GaLuO3 (space group Cm), neutral Ga vacancy (4-fold site), 30-atom cell
functional: DFT (PBEsol)
net spin moment of the cell: 3 μB
largest spin moment on one atom: 0.459 μB

alpha-Al2O3, vanadium dopant on an Al site, 1 in 16
functional: DFT (r2SCAN)
net spin moment of the cell: 2 μB
largest spin moment on one atom: 1.838 μB